First-principles data

gaseous NiCl(NH2), name: amidochloronickel by binary-encounter-Bethe (BEB) theory on Hartree-Fock orbitals with an ωB97M-V threshold (remark: not checked against measurements; its ionization threshold is unsure) -> total cross section for ionization by electron impact at 10 eV 0.0137 Å², total cross section for ionization by electron impact at 12 eV 0.210 Å²
gaseous MoOCl(OiPr), name: chloro(isopropoxo)oxomolybdenum by binary-encounter-Bethe (BEB) theory on G0W0 levels//ωB97X-D3(BJ) (remark: not checked against measurements) -> total cross section for ionization by electron impact at 10 eV 0.155 Å², total cross section for ionization by electron impact at 12 eV 0.596 Å², total cross section for ionization by electron impact at 15 eV 2.57 Å², total cross section for ionization by electron impact at 20 eV 6.95 Å², total cross section for ionization by electron impact at 30 eV 13.2 Å², total cross section for ionization by electron impact at 50 eV 18.5 Å²
gaseous CoF(NH2), name: amidofluorocobalt by binary-encounter-Bethe (BEB) theory on G0W0 levels//ωB97X-D3(BJ) (remark: not checked against measurements) -> total cross section for ionization by electron impact at 10 eV 0.0164 Å², total cross section for ionization by electron impact at 12 eV 0.244 Å², total cross section for ionization by electron impact at 15 eV 0.886 Å², total cross section for ionization by electron impact at 20 eV 2.33 Å², total cross section for ionization by electron impact at 30 eV 4.47 Å², total cross section for ionization by electron impact at 50 eV 6.58 Å²
gaseous CuH(acac), name: (acetylacetonato)hydridocopper by binary-encounter-Bethe (BEB) theory on G0W0 levels//ωB97X-D3(BJ) (remark: not checked against measurements) -> total cross section for ionization by electron impact at 10 eV 0.160 Å², total cross section for ionization by electron impact at 12 eV 0.750 Å², total cross section for ionization by electron impact at 15 eV 2.15 Å², total cross section for ionization by electron impact at 20 eV 5.63 Å², total cross section for ionization by electron impact at 30 eV 11.1 Å², total cross section for ionization by electron impact at 50 eV 16.4 Å²
gaseous Zn(SH), name: (sulfanyl)zinc by binary-encounter-Bethe (BEB) theory on G0W0 levels//ωB97X-D3(BJ) (remark: not checked against measurements) -> total cross section for ionization by electron impact at 10 eV 0.353 Å², total cross section for ionization by electron impact at 12 eV 1.09 Å², total cross section for ionization by electron impact at 15 eV 2.35 Å², total cross section for ionization by electron impact at 20 eV 4.11 Å², total cross section for ionization by electron impact at 30 eV 6.33 Å², total cross section for ionization by electron impact at 50 eV 7.80 Å²
gaseous styrene by binary-encounter-Bethe (BEB) theory on G0W0 levels//ωB97X-D3(BJ) (remark: not checked against measurements) -> total cross section for ionization by electron impact at 10 eV 0.401 Å², total cross section for ionization by electron impact at 12 eV 1.26 Å², total cross section for ionization by electron impact at 15 eV 3.32 Å², total cross section for ionization by electron impact at 20 eV 7.43 Å², total cross section for ionization by electron impact at 30 eV 13.5 Å², total cross section for ionization by electron impact at 50 eV 18.3 Å²
gaseous SnCl2(OtBu), name: (tert-butoxo)dichlorotin by binary-encounter-Bethe (BEB) theory on G0W0 levels//ωB97X-D3(BJ) (remark: not checked against measurements) -> total cross section for ionization by electron impact at 10 eV 0.0650 Å², total cross section for ionization by electron impact at 12 eV 0.517 Å², total cross section for ionization by electron impact at 15 eV 3.16 Å², total cross section for ionization by electron impact at 20 eV 8.76 Å², total cross section for ionization by electron impact at 30 eV 16.5 Å², total cross section for ionization by electron impact at 50 eV 22.6 Å²
gaseous WOBr, name: bromooxotungsten by binary-encounter-Bethe (BEB) theory on G0W0 levels//ωB97X-D3(BJ) (remark: not checked against measurements) -> total cross section for ionization by electron impact at 10 eV 0.147 Å², total cross section for ionization by electron impact at 12 eV 0.726 Å², total cross section for ionization by electron impact at 15 eV 2.45 Å², total cross section for ionization by electron impact at 20 eV 5.13 Å², total cross section for ionization by electron impact at 30 eV 8.32 Å², total cross section for ionization by electron impact at 50 eV 10.6 Å²
gaseous Sb(SMe)3, name: tris(methanethiolato)antimony by binary-encounter-Bethe (BEB) theory on Hartree-Fock orbitals with an ωB97M-V threshold (remark: not checked against measurements) -> total cross section for ionization by electron impact at 10 eV 0.589 Å², total cross section for ionization by electron impact at 12 eV 2.32 Å², total cross section for ionization by electron impact at 15 eV 5.52 Å², total cross section for ionization by electron impact at 20 eV 11.1 Å², total cross section for ionization by electron impact at 30 eV 18.5 Å², total cross section for ionization by electron impact at 50 eV 23.7 Å²
gaseous Sn(hmds)(OH), name: (bis(trimethylsilyl)amido)(hydroxo)tin by binary-encounter-Bethe (BEB) theory on Hartree-Fock orbitals with an ωB97M-V threshold (remark: not checked against measurements) -> total cross section for ionization by electron impact at 10 eV 0.421 Å², total cross section for ionization by electron impact at 12 eV 1.34 Å², total cross section for ionization by electron impact at 15 eV 4.04 Å², total cross section for ionization by electron impact at 20 eV 11.3 Å², total cross section for ionization by electron impact at 30 eV 21.5 Å², total cross section for ionization by electron impact at 50 eV 29.5 Å²
gaseous GaCp, name: (cyclopentadienyl)gallium by binary-encounter-Bethe (BEB) theory on Hartree-Fock orbitals with an ωB97M-V threshold (remark: not checked against measurements) -> total cross section for ionization by electron impact at 10 eV 0.748 Å²
gaseous Si(OtBu)2, name: bis(tert-butoxo)silicon by binary-encounter-Bethe (BEB) theory on G0W0 levels//ωB97X-D3(BJ) (remark: not checked against measurements) -> total cross section for ionization by electron impact at 10 eV 0.246 Å², total cross section for ionization by electron impact at 12 eV 0.955 Å², total cross section for ionization by electron impact at 15 eV 3.61 Å², total cross section for ionization by electron impact at 20 eV 10.2 Å², total cross section for ionization by electron impact at 30 eV 20.0 Å², total cross section for ionization by electron impact at 50 eV 28.0 Å²
gaseous IrOI2, name: diiodooxoiridium by binary-encounter-Bethe (BEB) theory on G0W0 levels//ωB97X-D3(BJ) (remark: not checked against measurements) -> total cross section for ionization by electron impact at 10 eV 0.239 Å², total cross section for ionization by electron impact at 12 eV 1.62 Å², total cross section for ionization by electron impact at 15 eV 4.54 Å², total cross section for ionization by electron impact at 20 eV 8.82 Å², total cross section for ionization by electron impact at 30 eV 14.0 Å², total cross section for ionization by electron impact at 50 eV 17.5 Å²
gaseous PtH2, name: platinum dihydride by binary-encounter-Bethe (BEB) theory on G0W0 levels//ωB97X-D3(BJ) (remark: not checked against measurements) -> total cross section for ionization by electron impact at 10 eV 0.209 Å², total cross section for ionization by electron impact at 12 eV 0.981 Å², total cross section for ionization by electron impact at 15 eV 2.30 Å², total cross section for ionization by electron impact at 20 eV 4.31 Å², total cross section for ionization by electron impact at 30 eV 6.66 Å², total cross section for ionization by electron impact at 50 eV 8.27 Å²
gaseous WF3, name: tungsten trifluoride by binary-encounter-Bethe (BEB) theory on Hartree-Fock orbitals with an ωB97M-V threshold (remark: not checked against measurements; a ground state's spin is unsure) -> total cross section for ionization by electron impact at 10 eV 0.0986 Å², total cross section for ionization by electron impact at 12 eV 0.356 Å², total cross section for ionization by electron impact at 15 eV 0.793 Å², total cross section for ionization by electron impact at 20 eV 1.67 Å²
gaseous Se(SMe)2, name: bis(methanethiolato)selenium by binary-encounter-Bethe (BEB) theory on G0W0 levels//ωB97X-D3(BJ) (remark: not checked against measurements) -> total cross section for ionization by electron impact at 10 eV 0.594 Å², total cross section for ionization by electron impact at 12 eV 1.94 Å², total cross section for ionization by electron impact at 15 eV 4.52 Å², total cross section for ionization by electron impact at 20 eV 9.06 Å², total cross section for ionization by electron impact at 30 eV 14.9 Å², total cross section for ionization by electron impact at 50 eV 18.8 Å²
gaseous Cu(hfac), name: (hexafluoroacetylacetonato)copper by binary-encounter-Bethe (BEB) theory on Hartree-Fock orbitals with an ωB97M-V threshold (remark: not checked against measurements; its ionization threshold is unsure) -> total cross section for ionization by electron impact at 10 eV 0.0320 Å²
gaseous SeH(NHMe), name: hydrido(methylamido)selenium by binary-encounter-Bethe (BEB) theory on G0W0 levels//ωB97X-D3(BJ) (remark: not checked against measurements) -> total cross section for ionization by electron impact at 10 eV 0.216 Å², total cross section for ionization by electron impact at 12 eV 0.906 Å², total cross section for ionization by electron impact at 15 eV 2.16 Å², total cross section for ionization by electron impact at 20 eV 4.53 Å², total cross section for ionization by electron impact at 30 eV 7.73 Å², total cross section for ionization by electron impact at 50 eV 10.1 Å²
gaseous TeOBr, name: bromooxotellurium by binary-encounter-Bethe (BEB) theory on G0W0 levels//ωB97X-D3(BJ) (remark: not checked against measurements) -> total cross section for ionization by electron impact at 10 eV 0.0908 Å², total cross section for ionization by electron impact at 12 eV 0.582 Å², total cross section for ionization by electron impact at 15 eV 2.20 Å², total cross section for ionization by electron impact at 20 eV 4.70 Å², total cross section for ionization by electron impact at 30 eV 7.87 Å², total cross section for ionization by electron impact at 50 eV 10.2 Å²
gaseous Ge(CH2Ph)Cl3, name: (benzyl)trichlorogermane by binary-encounter-Bethe (BEB) theory on G0W0 levels//ωB97X-D3(BJ) (remark: not checked against measurements) -> total cross section for ionization by electron impact at 10 eV 0.231 Å², total cross section for ionization by electron impact at 12 eV 1.01 Å², total cross section for ionization by electron impact at 15 eV 4.42 Å², total cross section for ionization by electron impact at 20 eV 11.3 Å², total cross section for ionization by electron impact at 30 eV 20.9 Å², total cross section for ionization by electron impact at 50 eV 28.4 Å²
gaseous PH2(OSiMe3), name: (trimethylsiloxy)phosphine by binary-encounter-Bethe (BEB) theory on G0W0 levels//ωB97X-D3(BJ) (remark: not checked against measurements) -> total cross section for ionization by electron impact at 10 eV 0.0643 Å², total cross section for ionization by electron impact at 12 eV 0.633 Å², total cross section for ionization by electron impact at 15 eV 2.38 Å², total cross section for ionization by electron impact at 20 eV 6.79 Å², total cross section for ionization by electron impact at 30 eV 13.0 Å², total cross section for ionization by electron impact at 50 eV 17.7 Å²
gaseous Si(OH)(OEt), name: ethoxo(hydroxo)silicon by binary-encounter-Bethe (BEB) theory on G0W0 levels//ωB97X-D3(BJ) (remark: not checked against measurements) -> total cross section for ionization by electron impact at 10 eV 0.0951 Å², total cross section for ionization by electron impact at 12 eV 0.520 Å², total cross section for ionization by electron impact at 15 eV 1.70 Å², total cross section for ionization by electron impact at 20 eV 4.39 Å², total cross section for ionization by electron impact at 30 eV 8.40 Å², total cross section for ionization by electron impact at 50 eV 11.8 Å²
gaseous RuOBr3, name: tribromooxoruthenium by binary-encounter-Bethe (BEB) theory on Hartree-Fock orbitals with an ωB97M-V threshold (remark: not checked against measurements) -> total cross section for ionization by electron impact at 10 eV 0.0203 Å², total cross section for ionization by electron impact at 12 eV 0.390 Å²
gaseous TeH(SMe), name: hydrido(methanethiolato)tellurium by binary-encounter-Bethe (BEB) theory on G0W0 levels//ωB97X-D3(BJ) (remark: not checked against measurements) -> total cross section for ionization by electron impact at 10 eV 0.609 Å², total cross section for ionization by electron impact at 12 eV 1.77 Å², total cross section for ionization by electron impact at 15 eV 3.82 Å², total cross section for ionization by electron impact at 20 eV 7.03 Å², total cross section for ionization by electron impact at 30 eV 11.0 Å², total cross section for ionization by electron impact at 50 eV 13.3 Å²
gaseous Te2, name: ditellurium by binary-encounter-Bethe (BEB) theory on G0W0 levels//ωB97X-D3(BJ) (remark: not checked against measurements) -> total cross section for ionization by electron impact at 10 eV 0.934 Å², total cross section for ionization by electron impact at 12 eV 2.69 Å², total cross section for ionization by electron impact at 15 eV 5.16 Å², total cross section for ionization by electron impact at 20 eV 7.98 Å², total cross section for ionization by electron impact at 30 eV 10.9 Å², total cross section for ionization by electron impact at 50 eV 11.9 Å²
gaseous MoF2(OH), name: difluoro(hydroxo)molybdenum by binary-encounter-Bethe (BEB) theory on Hartree-Fock orbitals with an ωB97M-V threshold (remark: not checked against measurements) -> total cross section for ionization by electron impact at 10 eV 0.0595 Å², total cross section for ionization by electron impact at 12 eV 0.280 Å², total cross section for ionization by electron impact at 15 eV 0.683 Å², total cross section for ionization by electron impact at 20 eV 1.86 Å²
gaseous CBr2I2, name: dibromodiiodomethane by binary-encounter-Bethe (BEB) theory on G0W0 levels//ωB97X-D3(BJ) (remark: not checked against measurements) -> total cross section for ionization by electron impact at 10 eV 0.161 Å², total cross section for ionization by electron impact at 12 eV 2.10 Å², total cross section for ionization by electron impact at 15 eV 5.88 Å², total cross section for ionization by electron impact at 20 eV 11.3 Å², total cross section for ionization by electron impact at 30 eV 17.6 Å², total cross section for ionization by electron impact at 50 eV 21.3 Å²
gaseous SeI, name: selenium monoiodide by binary-encounter-Bethe (BEB) theory on G0W0 levels//ωB97X-D3(BJ) (remark: not checked against measurements) -> total cross section for ionization by electron impact at 10 eV 0.334 Å², total cross section for ionization by electron impact at 12 eV 1.27 Å², total cross section for ionization by electron impact at 15 eV 3.31 Å², total cross section for ionization by electron impact at 20 eV 5.85 Å², total cross section for ionization by electron impact at 30 eV 8.71 Å², total cross section for ionization by electron impact at 50 eV 10.1 Å²
gaseous ZrMe4, name: tetramethylzirconium by binary-encounter-Bethe (BEB) theory on G0W0 levels//ωB97X-D3(BJ) (remark: not checked against measurements) -> total cross section for ionization by electron impact at 10 eV 0.179 Å², total cross section for ionization by electron impact at 12 eV 1.33 Å², total cross section for ionization by electron impact at 15 eV 3.70 Å², total cross section for ionization by electron impact at 20 eV 8.30 Å², total cross section for ionization by electron impact at 30 eV 14.3 Å², total cross section for ionization by electron impact at 50 eV 18.6 Å²
gaseous NbI5, name: niobium pentaiodide by binary-encounter-Bethe (BEB) theory on G0W0 levels//ωB97X-D3(BJ) (remark: not checked against measurements) -> total cross section for ionization by electron impact at 10 eV 1.15 Å², total cross section for ionization by electron impact at 12 eV 4.74 Å², total cross section for ionization by electron impact at 15 eV 11.8 Å², total cross section for ionization by electron impact at 20 eV 20.3 Å², total cross section for ionization by electron impact at 30 eV 29.5 Å², total cross section for ionization by electron impact at 50 eV 33.8 Å²
gaseous AsMe2(NHtBu), name: (tert-butylamino)dimethylarsine by binary-encounter-Bethe (BEB) theory on G0W0 levels//ωB97X-D3(BJ) (remark: not checked against measurements) -> total cross section for ionization by electron impact at 10 eV 0.456 Å², total cross section for ionization by electron impact at 12 eV 1.31 Å², total cross section for ionization by electron impact at 15 eV 3.87 Å², total cross section for ionization by electron impact at 20 eV 9.70 Å², total cross section for ionization by electron impact at 30 eV 17.9 Å², total cross section for ionization by electron impact at 50 eV 24.2 Å²
gaseous SeMe(OSiMe3), name: methyl(trimethylsiloxo)selenium by binary-encounter-Bethe (BEB) theory on G0W0 levels//ωB97X-D3(BJ) (remark: not checked against measurements) -> total cross section for ionization by electron impact at 10 eV 0.398 Å², total cross section for ionization by electron impact at 12 eV 1.24 Å², total cross section for ionization by electron impact at 15 eV 3.43 Å², total cross section for ionization by electron impact at 20 eV 8.65 Å², total cross section for ionization by electron impact at 30 eV 15.8 Å², total cross section for ionization by electron impact at 50 eV 21.3 Å²